Simulation summary

With DFT (PBEsol), we obtain for low kalsilite (KAlSiO$_{4}$) a lowest optical phonon at the zone centre (negative if imaginary) of 56.75 cm⁻¹, a mean electronic relative permittivity of 2.478, a long-wavelength refractive index (mean over directions) of 1.574 and a birefringence (extraordinary less ordinary index) of -0.004. As measured, it has a refractive index of 1.542 (kalsilite, at 589 nm) and a size of the birefringence of 0.005 (kalsilite, at 589 nm). With GFN1-xTB (tight binding), we obtain for TiGa$_{3}$N$_{4}$ in Pm-3m a lowest optical phonon at the zone centre (negative if imaginary) of -184.3 cm⁻¹. With DFT (PBEsol), we obtain for a sheet of InGaS2 (on the lattice of InGaSe2) a lowest optical phonon at the zone centre (negative if imaginary) of 53.44 cm⁻¹. Calculations on LiPOS in P3m1 with PET-OMat-S (machine-learned potential) yield a lowest optical phonon at the zone centre (negative if imaginary) of -276.6 cm⁻¹.